## Si, substitutional Se atom neighboring a substitutional Pt atom, charge 0, spin 1, about C3v symmetry, nucleus: Si with 4 Si at 2.35 to 2.36 Å, 6.0 Å from the atom with the most spin, mean of 3 alike
HSE06 results
remark: the ground state is unsure; sensitive to the k-mesh; the isotropic part lacks core polarization
isotropic hyperfine interaction with the ²⁹Si nucleus: -5.28 MHz
axial component b of the ²⁹Si hyperfine tensor (A∥ = a + 2b): -0.88 MHz

## amorphous MgSiO3, reaction Si-O + H2 → Si-H + H-O of one molecule with one Si-O bond, at one 1.68 Å bond picked as typical, with the attacked Si bonded to 4 O, and the leaving O to 2 Si and 1 Mg at angles of 90° and 154° to the bond, with the molecule beside it, before it reacts
r²SCAN+rVV10 results
remark: a learned potential made the glass
Si–O distance (attacked atom to leaving atom): 1.68 Å
distance between the attacked Si and the attacking H of the molecule: 3.50 Å
distance between the attacking H of the molecule and the transferred H: 0.75 Å
internuclear distance r from the migrating H to the leaving-group O: 3.85 Å

## m-HfO$_2$, Hf-site Y neighboring Hf-site Ta, charge +1, spin 1/2, about C1 symmetry, nucleus: Hf with 7 O at 2.06 to 2.18 Å, 2.15 Å from the atom with the most spin
HSE06 results
atomic spin population (Voronoi partitioning): -0.015 electrons
integrated s spin density inside the atomic PAW sphere: -0.001 electrons
net p-electron spin within the atom's projector augmented-wave sphere: -0.001 electrons
atomic d spin population ρ$_d$ (PAW sphere): -0.015 electrons

## Al(N(CH3)2)3 adsorbed on Al/Ni-terminated NiAl(110) precovered with 4.3 N(CH3)2 per nm², 1.64 nm² cell
RPBE//rev-vdW-DF2 results
remark: the same calculation in rev-vdW-DF2 missed its lab check on clean surfaces; the search may have missed a lower arrangement of the layer; it binds differently on the clean surface
shift in adsorption energy vs. the clean surface (positive if weaker): 1.15 eV

## GaAs (gallium arsenide), As-site S neighboring Ga-site Be, charge 0, atom: Be with 1 S at 2.29 Å and 3 As at 2.30 Å, part of the defect
r2SCAN results
net Bader charge on Be in the ground state: 1.56 e

## amorphous mixed oxide of indium, gallium and zinc in the atomic proportions 1:3:2, O atom (bonded to 1 In and 2 Ga at 1.87 to 2.18 Å), defect-free, quenched sample 8
r2SCAN results
remark: such values missed their lab check; a learned potential made the glass
electric quadrupole coupling constant C_Q of the O-17 nucleus: 4.13 MHz
quadrupolar asymmetry: 0.83

## the reaction Rh(EtCp)(chd)* → Rh(EtCp)* + chd* on Rh(111) precovered with 5.7 NH per nm², 1.57 nm² cell, chd: 1,3-cyclohexadiene
harmonic transition-state theory on RPBE//rev-vdW-DF2 results
remark: the path may rise further; a lower path may have been missed; only an estimate, as no saddle converged; may be too fast, as any rise to the separated fragments isn't counted
decadic logarithm of the reactive sticking coefficient at 300 °C in the absence of blocking by the layer: -24.9

## the gas-phase ligand exchange Hf(N(CH3)2)4 + SiH2I2 → Hf(N(CH3)2)3I + SiH2IN(CH3)2
PW6B95-D3(BJ)//ωB97X-D3(BJ) results
remark: not checked against measurements
activation enthalpy at 298 K relative to the separated reactants on the singlet surface: -31.0 kJ/mol

## ZnF2(110), ligand transfer F* + SiHCl(CH3)2 → H* + SiFCl(CH3)2, which hands H to a top Zn atom (originally bonded to 5 F), 1.65 nm² cell
transition-state theory on rev-vdW-DF2//r²SCAN+rVV10 results
remark: r2SCAN+rVV10 missed its lab check on barriers; a lower path may exist; the barrier may be largely the molecule's release from another site
log10 of the rate per vacant site in s⁻¹ for barrier crossing from the gas phase, 1 Torr and 150 °C: -4.5
log10 of the rate per vacant site in s⁻¹ for barrier crossing from the gas phase, 1 Torr and 250 °C: -3.6
log10 of the rate per vacant site in s⁻¹ for barrier crossing from the gas phase, 1 Torr and 350 °C: -3.0
log10 of the first-order rate constant in s⁻¹ for reaction of the adsorbed reactant at 150 °C: -3.0
log10 of the first-order rate constant in s⁻¹ for reaction of the adsorbed reactant at 250 °C: -0.2
log10 of the first-order rate constant in s⁻¹ for reaction of the adsorbed reactant at 350 °C: 1.8

## amorphous mixed oxide of indium, gallium and zinc in the atomic proportions 1:2:1, Ga atom (bonded to 4 O at 1.80 to 1.89 Å) (the lower in coupling of 2 such), defect-free, quenched sample 5
HSE06 on r²SCAN geometries results
remark: such values missed their lab check; a learned potential made the glass
⁷¹Ga quadrupolar coupling constant C_Q: 18.2 MHz

## Pca2₁ ZrO$_2$, clamped to the polar phase's (011) plane at -2% biaxial strain, in its own lowest orientation
r²SCAN+rVV10 results
effective coordination number (ECN) of Zr: 6.8
average bond length of Zr: 2.134 Å
effective coordination number (ECN) of O: 3.4
average bond length of O: 2.133 Å

## single Rh atom adsorbed on monolayer 1T-PtS$_2$
r²SCAN+rVV10 results
remark: this method missed its lab check on metal adatoms
adsorption energy referenced to the isolated gas-phase atom (negative if bound): -3.045 eV

## amorphous ternary oxide containing gallium and zinc in a mole ratio of 2 to 1, O atom (bonded to 2 Ga and 1 Zn at 1.82 to 2.00 Å), defect-free, quenched sample 3
HSE06 on r²SCAN geometries results
remark: such values missed their lab check; a learned potential made the glass
electric quadrupole coupling constant C_Q of the O-17 nucleus: 6.07 MHz

## H loss from Si$_3$H$_8$* to form SiH$_3$SiHSiH$_3$* and H* on the Si-terminated (112) facet of tetragonal-phase WSi$_2$ already carrying 9.6 Si adatoms per nm², 1.24 nm² cell
optB88-vdW//rev-vdW-DF2 results
remark: not checked against measurements; the surface itself rearranges
reaction energy for separately adsorbed reactants and products: -0.63 eV

## MoCp(CO)2(NO) adsorbed on Mo(321) precovered with 6.6 CO per nm², 1.67 nm² cell
rev-vdW-DF2 results
longest C-O bond length in the adsorbate: 1.40 Å
Mo–N bond length in the adsorbate: 2.07 Å
N–O bond length in the adsorbate: 1.40 Å

## amorphous In$_2$O$_3$ (a-In$_2$O$_3$), O atom (bonded to 4 In at 2.16 to 2.24 Å), defect-free, quenched sample 7
r2SCAN results
remark: such values missed their lab check; a learned potential made the glass
electric quadrupole coupling constant C_Q of the O-17 nucleus: 2.98 MHz
quadrupolar asymmetry: 0.69

## Si$_{0.5}$Ge$_{0.5}$(100) with Si–OH and Ge–H on every dimer, alternating between the two sides of the row, etch step (*Ge)(*GeH)(*Si)Si(OH) + HF(g) + H2O(g) → (*GeH)(*Si)SiF(OH) + *GeH + H2O(g) (HF breaking the Si-Ge back bond, with H2O as the proton's relay), at the Si that starts bonded to O at 1.66, Si at 2.36, Ge at 2.39 and Ge at 2.47 Å, whose 2.39 Å bond breaks, 1.22 nm² cell
transition-state theory on r²SCAN+rVV10 results
remark: this method missed its lab check on barriers; one random arrangement of the alloy
base-10 logarithm of the first-order rate constant in s⁻¹ for reaction of the adsorbed reactant at 25 °C: -16.9
base-10 logarithm of the first-order rate constant in s⁻¹ for reaction of the adsorbed reactant at 250 °C: -4.4
base-10 logarithm of the first-order rate constant in s⁻¹ for reaction of the adsorbed reactant at 600 °C: 2.2

## amorphous In-Ga-Zn oxide (In:Ga:Zn = 4:1:1), In atom (bonded to 4 O; 3.61 Å from the defect) at an O vacancy with one H 2.5 Å away (charge -1; as H on metal; the missing O was bonded to 4 In; the metals nearest to the vacant site are In at 1.9 Å, In at 2.0 Å, In at 2.0 Å, In at 2.4 Å and In at 3.7 Å)
r2SCAN results
remark: not checked against measurements; a learned potential made the glass; the structure isn't a minimum in HSE06; it may ionize in a larger cell; metals trap two of the electrons, and in HSE06 such forms are almost never as stable as charge +1; includes a lasting rearrangement of the glass; without the cell's charged background, about 0.2 eV higher per unit of positive charge; with the core hole its sign may differ
initial-state In 1s core-level shift (CLS) from the mean In binding energy in the defect-free film: 0.56 eV
initial-state In 1s core-level shift (CLS) from the same atom's binding energy in the pristine structure: -0.14 eV

## clean GaN(10$\bar{1}$0), band of the antisymmetric C-H stretch of CH3 bonded to Si (the 2nd highest in wavenumber of 3 such; 2 modes per cell) at the reacting site after the step SiMe3(NMe2) → SiMe3* + NMe2*, 1.0 nm² cell
rev-vdW-DF2 results
remark: not checked against measurements; the product may have lower forms
infrared intensity per cell for polarization perpendicular to the surface: 1.2 km/mol

## TiF$_3$-NH$_2$ + OH⁻ reaction in water (Ti–N cleavage, cluster model of an oxidized Ti nitride surface), 3 further explicit waters, etchant at 1 mol/L, hydrolysis
ωB97M-V/SMD//B3LYP-D4 results
remark: this method missed its lab check; the metal has fewer neighbors than in many solids, so may react far more easily than its film; the metal may hold too few waters; ωB97M-V's barriers on metals are below measured ones
gas-phase ΔE$_{el}$ part of the activation Gibbs energy at 25 °C: 57.9 kJ/mol
continuum solvation contribution to the Gibbs energy of activation at 25 °C: -26.3 kJ/mol
ΔZPVE term in ΔG‡ (25 °C): -4.1 kJ/mol
thermal enthalpy term ΔH‡_therm of the Gibbs energy of activation at 25 °C: -1.1 kJ/mol
−TΔS contribution to ΔG‡ at 25 °C: 2.7 kJ/mol

## SnO$_2$(110) (rutile, fluorinated, F coverage 9.3 nm⁻²), reaction Sn* + 4 F* + CO(g) → Sn vacancy + SnF4(CO)(g) at a top Sn atom (originally bonded to 5 O and 1 F), 1.29 nm² cell
r²SCAN+rVV10 results
remark: not checked against measurements; sensitive to the slab's thickness
total reaction energy per atom removed: 5.60 eV

## interstitial Zn near the a-HfO$_2$/a-In$_3$GaZn$_2$O$_8$ interface, 3.9 Å into the amorphous HfO2 from interface 2, bonded to 5 O at charge +2
r2SCAN results
remark: one site in one model; shallow levels aren't counted
equilibrium charge state over the entire bandgap of amorphous In$_3$GaZn$_2$O$_8$: 2 e

## an O vacancy with added N near the interface of amorphous Al2O3 on amorphous InGaZnO4, 2.0 Å into the amorphous Al2O3 from interface 2
TASK results
remark: one site in one model; one charge is only metastable; the glass itself may hold the carrier; the passivant doesn't stay bonded at the defect; includes a wider rearrangement of the stack; an unsure charge correction; its depth differs with its charge; the same calculation in HSE06 missed its lab check
(+5/+4) charge transition level above the VBM of amorphous InGaZnO$_4$: 0.05 eV

## Ga at an W site in a-W$_4$N, mean over sites
RPBE on r²SCAN geometries results
remark: not checked against measurements; a learned potential made the glass; some hops end in hardly any well; sites were chosen for an easy hop of the host's atom
migration barrier into a neighboring W vacancy: 0.33 eV
vacancy-hop activation energy relative to W self-diffusion (migration barrier difference minus binding energy): -0.74 eV

## CCHCHC(C)C on O/Ir(211) at an O precoverage of 3.7 atoms/nm², 1.09 nm² cell
rev-vdW-DF2 results
remark: this method missed its lab check on clean surfaces
E$_f$ (vs. CH$_4$(g), H$_2$(g)): 7.97 eV
shift in adsorption energy vs. the clean surface (positive if weaker): 1.54 eV

## bare Ru(0001) surface, Si atom (bonded to 4 Br) of intact adsorbed SiBr4, coverage 0.99 per nm²
PBEsol ΔSCF on r²SCAN+rVV10 geometries results
remark: not checked against measurements; at best metastable, as a reacted form is lower
Si 2p3/2 BE shift from Si with 4 bonded Br neighbors in SiBr$_4$ vapor (WF of the adsorbate-free surface added): -2.66 eV

## an N dangling bond (backed by three Ga) with added F near the interface of Al2O3 on GaN(0001), 1.2 Å into the GaN from interface 2, the N face, (000-1), of GaN against Al2O3
HSE06 results
remark: one site in one model; the passivant doesn't stay bonded at the defect; the defect moves or rebonds away from this site; its depth differs with its charge
total spin moment in charge state -2: 0.00 μB
nearest-neighbour distance of the F atom (F–Al), q = -2: 1.855 Å
IAO partial charge on F (charge state -2): -0.52 e

## amorphous ternary oxide containing indium and zinc in a mole ratio of 1 to 1, Zn atom (bonded to 4 O; 3.31 Å from the defect) at an O vacancy holding one H (charge +1; as H on metal; the missing O was bonded to 1 In and 2 Zn; nearest metals Zn at 1.7 Å, Zn at 1.9 Å, In at 2.2 Å, Zn at 3.3 Å and Zn at 3.5 Å)
HSE06 on r²SCAN geometries results
remark: such values missed their lab check; a learned potential made the glass
⁶⁷Zn quadrupole coupling C_Q (eQV_zz/h): 16.9 MHz

## adsorbate-free cubic-phase TaN(100) with structural distortion, Cl atom (bonded to Zr, and to Ta of the surface; one of 4 alike) of intact adsorbed ZrCl4, coverage 0.65 per nm²
PBEsol ΔSCF on r²SCAN+rVV10 geometries results
remark: not checked against measurements; the thin slab distorts; the surface is metastable, as it has a lower form; the slab is probably too thin, so it may be 0.4 eV off
Cl 2p3/2 binding energy shift relative to Cl bonded to Zr in gas-phase ZrCl$_4$ (work function of the adsorbate-free surface added): -2.90 eV

## bare W(110) surface, Cl atom (bonded to 3 W of the surface; one of 3 alike) of the adsorbed product of the step TiCl2* → TiCl* + Cl* (earlier: TiCl4 dissociates at its bond to Cl, then the fragment gives Cl to the face), coverage 0.88 per nm²
r²SCAN+rVV10 results
remark: the product may have lower forms
shortest Cl(adsorbate)–W(surface) bond length: 2.50 Å
d$_{max}$(Cl–W) to the surface: 2.59 Å
z coordinate relative to the highest non-hydrogen atom of the slab without adsorbate: 1.9 Å

## Al-Sc compound Al$_2$Sc (Fd$\bar{3}$m, no. 227), anti-site disordering, long-range order parameter 0.01, where 1 is ordered and 0 random
PBEsol results
remark: the lattice partly rebuilt itself on relaxing; a cell changed shape, which a film might not allow
atomic RMSD from ideal lattice sites: 1.15 Å
largest eigenvalue of the strain tensor relative to the volume-matched perfect crystal, in any cell, accurate to within 2 points: 7.0 %

## 4H-SiC (P63mc), Sc on Si's site next to interstitial F, 4H polytype, charge +1, spin 1/2, on the quasi-cubic site of Si, about Cs symmetry, nucleus: Sc with 1 F at 1.88 Å, 4 C at 2.06 to 2.20 Å and 3 Si at 2.60 Å, part of the defect, 2.17 Å from the atom with the most spin
DD-PBE0 on HSE06 geometries results
remark: transition-metal guests' couplings missed their lab check
a$_{iso}$(⁴⁵Sc): 12.8 MHz
anisotropic hyperfine constant b of ⁴⁵Sc (A∥ = a + 2b): 27.4 MHz